When PNO (P32, trigonal) is calculated with r2SCAN0 (remark: doubtful: it includes the strain energy of another functional's geometry), the energy per atom referenced to the I212121 structure is 24.26 meV per atom.